First-principles data

- Ni3Sb2As2 (P21/c): r2SCAN+rVV10 density of states within about 0.4 eV of the Fermi level 0.474 states/eV per atom
- Ti2SbS (R3m), As-on-Sb substitution, site fraction 1/16: HSE06 hybrid DFT density of states within about 0.4 eV of the Fermi level 0.502 states/eV per atom
- Ag2Cu2Al3 (R3m), Co substituting for Cu (next to 6 Al and 6 Cu), 1 in 8: GGA-PBEsol density of states within about 0.4 eV of the Fermi level 0.351 states/eV per atom
- Sc2AgZn (P4/mmm): optB88-vdW density of states within about 0.4 eV of the Fermi level 0.916 states/eV per atom
- Hf3ZrN4 (P-6m2), S substituting for N (next to 6 Hf), 1 in 16: GGA-PBEsol density of states within about 0.4 eV of the Fermi level 0.258 states/eV per atom
- Cu2Co2TiSnSe8 (C2/m): DFT-LDA density of states within about 0.4 eV of the Fermi level 0.548 states/eV per atom
- MgYAg (P-62m): r2SCAN meta-GGA density of states within about 0.4 eV of the Fermi level 0.798 states/eV per atom
- TiRhPdGa (I-4m2): optB88-vdW (remark: doubtful: the average over energy may be far from the value at the Fermi level itself, and can even change the other way) density of states within about 0.4 eV of the Fermi level 0.592 states/eV per atom
- BaZn2AlGe (I4mm): GGA-PBEsol density of states within about 0.4 eV of the Fermi level 0.322 states/eV per atom
- TiAu4 (I4/m), Hf-on-Au substitution, 6.25% Hf substitution: mBEEF density of states within about 0.4 eV of the Fermi level 0.651 states/eV per atom
- LaPdGa2Al4 (P4/mmm), Au substituting for Pd, 1 in 4: TPSS density of states within about 0.4 eV of the Fermi level 0.232 states/eV per atom
- AlB2-type TiB2 (P6/mmm), Cr-on-Ti substitution, 25% Cr substitution: GGA-PBEsol density of states within about 0.4 eV of the Fermi level 0.303 states/eV per atom, spin polarisation near the Fermi level 7.71 %, net spin moment of the cell 0.762 μB, largest spin moment on one atom 0.737 μB